Computed values

## Ni5Ti3O12 in R3
r2SCANh results
remark: the magnetic order is undecided
net magnetization: 0.2 μB/atom

## Ti6Sn7O26 in C2/c, No. 15
r2SCAN meta-GGA results
net magnetization: 0.0 μB/atom

## RuO2 in I4/m
r2SCAN+rVV10 results
net magnetization: 0.0 μB/atom

## Rb2CuTaTe4 in Fddd, No. 70
r2SCAN+rVV10 results
net magnetization: 0.0 μB/atom